Simulation summary

* SnGe2Si5 (P3m1), neutral Sn vacancy (next to 3 Ge and 1 Si), 48-atom cell: r²SCAN density of states within about 0.4 eV of the Fermi level 0.134 states/eV per atom
* Hf2 S4 Se1 Te3 V2, ultrathin sheet: PBEsol theoretical band gap 0.00 eV
* MgIn2SnO6 (R3): LDA volume 11.6 Å³/atom
* Ir2NiGe4 (C2/m), (110) surface, 10.1 Å film: BEEF-vdW density of states within about 0.2 eV of the Fermi level 0.480 states/eV per atom
* Hf2 N2 O1 (No. 11), (010)-oriented surface, 3.4 Å thick layer: r²SCAN electron affinity 2.52 eV
* MgCN2 (I-42d), (110) surface, 12.6 Å film: r²SCAN (remark: doubtful: the cells may differ in a second way, such as a distortion that only some of them made, so their differences needn't come from the stated change) surface energy 0.38 J/m2
* Fe1 P1 Te1 (No. 14), neutral missing Te atom, 36-atom simulation cell: LDA theoretical gap between filled and empty levels 0.071 eV
* ordered Hf$_{2.5}$Ti$_{2.5}$Ge$_{3}$ (No. 38): r²SCAN density of states within about 0.4 eV of the Fermi level 0.552 states/eV per atom
* Au3 Mn1 (No. 194), (0001)-oriented surface, 11.7 Å thick layer: optPBE-vdW (remark: not the ground state) theoretical band gap 0.00 eV
* L10 VRh, Ru incorporated on the vanadium sublattice, sublattice concentration 1/16: PBEsol density of states within about 0.4 eV of the Fermi level 1.026 states/eV per atom, spin polarisation near the Fermi level 0.31 %, net spin moment of the cell 0.304 μB, largest spin moment on one atom 0.165 μB
* Mo1 Pt3 (No. 139), neutral missing Pt atom (site 1 of 2), 36-atom simulation cell: PBEsol density of states within about 0.4 eV of the Fermi level 0.796 states/eV per atom
* MoTlOI4 (C2), sheet, 2 layers: HSE06 (remark: not the ground state) largest spin moment on one atom 0.505 μB
* Co2 Ga3 Ni1 (No. 123): r²SCAN+rVV10 (remark: doubtful: it includes the strain energy of another functional's geometry) formation energy -0.25 eV/atom
* TlSe-type In$_{0.5}$Ga$_{0.5}$Te, Cd incorporated on the Ga sublattice, sublattice concentration 1/8: r²SCAN theoretical gap between filled and empty levels 0.000 eV
* Au1 Bi2 In6 (No. 10): PBEsol density of states within about 0.2 eV of the Fermi level 0.429 states/eV per atom
* magnesium titanate (No. 2), (100)-oriented surface, 5.0 Å thick layer: HSE06 mean distance to the nearest neighbour 1.817 Å, distance between the film's outermost nuclei 3.857 Å, shortest distance between two atoms 1.740 Å
* RhCo3Ni2Al6 (C2/m), (001) surface, 12.2 Å film: PBEsol magnetic moment 0.00 μB/atom
* Nb1 Sn1 Y1 (No. 129), (100)-oriented surface, 10.4 Å thick layer: r²SCAN+rVV10 surface energy 1.73 J/m2
* titanium monotelluride (No. 129), ultrathin sheet, thickness of 2 layers: PBEsol+DMFT theoretical band gap 0.00 eV
* Ga2V2O7 (C2/m): HSE06 theoretical band gap 0.99 eV
* Al1 As1 Ga3 N3 (No. 8), neutral interstitial F atom, 32-atom simulation cell: r²SCAN+D3(BJ)-ATM density of states within about 0.4 eV of the Fermi level 0.051 states/eV per atom
* Ga1 Pd1 Y2 (No. 225), (110)-oriented surface, 5.0 Å thick layer: r²SCAN mean distance to the nearest neighbour 2.819 Å, distance between the film's outermost nuclei 2.683 Å, shortest distance between two atoms 2.744 Å
* Sc5Ag4Zn (P4/mmm), (101) surface, 13.2 Å film: HSE06 theoretical band gap 0.00 eV
* Al1 Mg1 Ni1 Ru1 (No. 216), (110)-oriented surface, 12.6 Å thick layer: HSE06 (remark: doubtful: it includes the strain energy of another functional's geometry) surface energy 1.99 J/m2